First-principles data

1. GdDyZn₂As₂O₂ (P4mm): DFT (r2SCAN) hole mass (in the ab plane) 0.29 m_e, hole mass (along c) 1.9 m_e
2. CeCo2As2 (I4/mmm): DFT (r2SCAN) permittivity at 633 nm (ε1) 0.88, permittivity at 633 nm (ε2) 18
3. Zr₄NiSi (P4/mcc): DFT (r2SCAN) net moment 0.00 μB per atom
4. RbPd2O3 (R-3m): r²SCAN shifted to the HSE06 gap refractive index at 589 nm (across c) 2.77, refractive index at 589 nm (along c) 2.08
5. avogadrite (potassium tetrafluoroborate): DFT (r2SCAN) hole mass (along b) 18 m_e, hole mass (along c) 27 m_e, hole mass (along a) 44 m_e
6. Na₃MnZr₂Se₆ (C2/m): DFT (r2SCAN) quadrupole coupling size (Zr) 5.10 MHz, highest NQR line (Zr) 1.53 MHz
7. Zr₄ZnC₃ (P6₃/mmc): DFT (r2SCAN) interband ε2 (3 eV) 14, interband ε2 (5 eV) 8.0
8. Hf₂ZrMn (Cmcm): DFT (r2SCAN) plasma frequency 2.41 eV, rms Fermi velocity 2.66 ×10⁵ m/s, resistivity times mean free path 24.2 ×10⁻¹⁶ Ω m², lowest plasma frequency 1.27 eV, highest plasma frequency 3.59 eV, resistivity times mean free path along best axis 11.4 ×10⁻¹⁶ Ω m²
9. rhenium pentachloride (ReCl₅) (P2₁/c): r²SCAN+rVV10 nearest neighbours (Re–Cl) 2.23 Å
10. Sc₄SnTe₃ (I4/mmm): r²SCAN+rVV10 unscreened plasma energy of free electrons 3.86 eV, least unscreened plasma energy over polarisations 3.43 eV, lowest plasmon 16.24 eV, sunlight absorbed by an opaque piece 58 %, daylight through a 10 nm film 39 %, width of hyperbolic range 0.00 eV
11. FeNiSb6 (C2/m): DFT (r2SCAN) nearest neighbours (Fe–Sb) 2.51 Å, nearest neighbours (Ni–Sb) 2.56 Å
12. RhZn (C2/m): DFT (r2SCAN) volume 13.6 Å³ per atom
13. Zn₃Al (C2/m): DFT (r2SCAN) plasma frequency 10.56 eV, rms Fermi velocity 15.4 ×10⁵ m/s, resistivity times mean free path 6.99 ×10⁻¹⁶ Ω m², lowest plasma frequency 9.87 eV, highest plasma frequency 11.08 eV, resistivity times mean free path along best axis 6.54 ×10⁻¹⁶ Ω m²
14. FePt₂Cu (R3̄m): DFT (r2SCAN) electrons per atom (filled shells, Fe 3d) 6.6, band centre from the Fermi level (filled shells, Fe 3d) -3.32 eV, electrons per atom (filled shells, Pt 5d) 9.0, band centre from the Fermi level (filled shells, Pt 5d) -3.84 eV, electrons per atom (filled shells, Cu 3d) 9.8, band centre from the Fermi level (filled shells, Cu 3d) -2.55 eV
15. LaY₂ScAs₄ (P2/m): r²SCAN+rVV10 field gradient Vzz (La) 0.34 ×10²¹ V/m², field gradient's asymmetry (La) 0.03, quadrupole coupling size (La) 1.70 MHz, highest NQR line (La) 0.364 MHz, field gradient Vzz (Sc) -0.29 ×10²¹ V/m², field gradient's asymmetry (Sc) 0.11
16. HgAs (R3̄m): r²SCAN+rVV10 hole mass (in the ab plane) 4.0 m_e, hole mass (along c) 0.082 m_e